First-principles data

Q: What does rev-vdW-DF2 give for monoclinic ordered Hf0.5Zr0.5Se0.5S2.5 (space group Pm)?
A: The magnetization M is 0.00 μB per atom.